1. normal-density amorphous SiO$_2$ generated by bond switching, one Kr atom, energetically preferred site in one glass model, centered 3.6 Å from the nearest atom of the unperturbed network, closest approach Kr–O at 3.61 Å, guest at rest: r2SCAN+rVV10 (remark: the glass is a bond-switching model) harmonic wavenumber of the guest with the glass held still (highest mode) 20 cm-1, harmonic wavenumber of the guest with the glass held still (2nd highest mode) 20 cm-1